When a 2D sheet of ZrSn₂SeS₅ is calculated with HSE03 (remark: doubtful: it includes the strain energy of another functional's geometry), the mixing enthalpy ΔH_mix with respect to ZrSn₂S₆ and ZrSn₂Se₆ in the same 2D structure is -5.004 meV atom⁻¹.